| Compound | Space group | System | Theory | Remark | Result |
|---|---|---|---|---|---|
| CsNa4LiBi2 | P3m1 | - | DFT (LDA) | - | theoretical E_g 0.00 eV |
| CoNi3Mn4 | Im-3m | - | revTPSS | doubtful: it includes the strain energy of another functional's geometry | alloy formation enthalpy from the Pm-3m parent compounds NiMn and CoMn -15.64 meV atom⁻¹ |
| Na2ThP2(11-20) | #164 | thickness t = 10.9 Å | r²SCAN+D4+SOC | - | ionisation energy 3.84 eV |
| Nb3WMo8 | #71 | - | DFT-PBEsol | - | formation enthalpy -0.09 eV per atom |
| Sr3Pd6Bi2Sb | #164 | neutral Vac_Pd, 36-atom supercell, elemental reference states | GAM | doubtful: it includes the strain energy of another functional's geometry | E_form 0.83 eV |
| Ni7PtAl4 | #6 | - | TM | - | density of states within about 0.4 eV of the Fermi energy 0.599 states/eV per atom |
| Y4ScSe4 | #87 | - | DFT-PBEsol | - | density of states within about 0.2 eV of the Fermi energy 0.681 states/eV per atom; Hill shear modulus 32.64 GPa; VRH Young's modulus 85.58 GPa; single-crystal elastic constant C11 131.4 GPa; single-crystal elastic constant C12 59.48 GPa; single-crystal elastic constant C13 27.03 GPa |
| Pt6AuSn | #123 | - | DFT-r2SCAN | - | density of states within about 0.4 eV of the Fermi energy 0.841 states/eV per atom |
| LaPd2F8 | #12 | Rh_Pd, 1/6 substitution | DFT-PBEsol | - | total spin magnetic moment of the cell 0.018 μ_B; maximum spin magnetic moment on a single atom 0.358 μ_B |
| HfTi2V2N5(001) | #139 | thickness t = 10.6 Å | optPBE-vdW | - | density of states within about 0.2 eV of the Fermi energy 0.654 states/eV per atom |
| HfNb2Mo(110) | #123 | thickness t = 6.8 Å | DFT-HSE06 | - | theoretical E_g 0.00 eV |
| BaSr3Sb2O | #107 | Cl_O, 1/5 substitution | mBEEF | doubtful: it includes the strain energy of another functional's geometry | substitutional energy 3.00 eV |
| HfSbS4 | C2/m | sheet, 2 layers | r²SCAN+D3(BJ) | doubtful | work function Φ 5.95 eV |
| RuOsTe4 | P2/m | (110) surface, 9.6 Å film | DFT-HSE06 | - | CBM depth below vacuum 4.03 eV |
| MoRu4Al3 | #139 | Cu_Ru, 1/16 substitution | DFT-r2SCAN | - | cell length a 4.263 Å; length of lattice vector c 12.01 Å; average nearest-neighbor distance at the 8-coordinate dopant site 2.636 Å; per-atom volume change ΔV/V_0 -0.088 % |
| Ga6SbAs5 | P31m | (10-10) surface, 12.1 Å film | DFT-PBEsol | - | surface energy σ 0.59 J/m2 |